## tetragonal Mn₂CoGa in P4/mmm, no. 123
MS2 results
E_form: -0.27 eV atom⁻¹

## tetragonal Pb₂Sn₂STe₃ in P4/mmm, no. 123
DFT-PBEsol results
atomic volume: 30.4 Å³ per atom

## AlAsSe in P21/m
MACE-MPA-0+D3(BJ) (machine-learned potential) results
E_form: -0.48 eV atom⁻¹

## rhombohedral Mo₂CoPtAl₈ in R3, no. 146, (10-10) biaxial strain, ε = -3%
DFT (r2SCAN) results
atomic volume: 14.1 Å³ per atom

## rhombohedral Mg₂RhCuO₆ in R3, no. 146
PET-OMat-S (machine-learned potential) results
C44: 53.20 GPa
VRH Poisson's ratio: 0.341
polycrystalline longitudinal sound velocity: 6.577 km s⁻¹
polycrystalline shear wave velocity: 3.233 km s⁻¹
Debye characteristic temperature from elastic data: 495.9 K

## LiNbO3-type ZnSnO3 in R3c, +3.6% uniaxial strain along [1-100]
DSH results
calculated electronic band gap: 3.85 eV
experiment: unstrained ZnSnO3 (R3c): band gap = 3.4 eV

## tetragonal CsSrBi in P4/nmm, no. 129, under 3 GPa pressure
SG4 results
hole eff. mass (directional harmonic avg.): 0.634 m0
shear modulus (VRH average): 5.19 GPa
aggregate Young's modulus Y (VRH): 14.60 GPa
C11: 37.43 GPa
C12: 17.70 GPa

## Sc5Ge3 in P63/mcm, +2.4% uniaxial strain along [1-100]
DFT (r2SCAN) results
average Poisson strain: -0.459 %